Simulation summary

GdCu4In [F-43m] was studied in r2SCAN, where its electron occupation of the 5d subshell per gadolinium atom equals 2.5, its band center ε_5d − E$_{F}$ of occupied Gd states equals -3.14 eV, its electron occupation of the 4f subshell per gadolinium atom equals 7.1, its band center ε_4f − E$_{F}$ of occupied Gd states equals -5.30 eV, its electron occupation of the 3d subshell per copper atom equals 9.7 and its band center ε_3d − E$_{F}$ of occupied Cu states equals -3.19 eV.
Within r2SCAN+rVV10, C$_{10}$H$_{13}$NO$_{6}$ [P1] is found to have a ratio of bulk to shear moduli (K/G) of 2.29, a longitudinal sound velocity v$_{L}$ of 4.14 km/s, a S-wave velocity V$_{S}$ of 2.17 km/s, an average sound velocity of 2.43 km/s, a Debye temperature T$_{D}$ of 353 K and a lower limit of lattice thermal conductivity of 1.1 W/(m·K).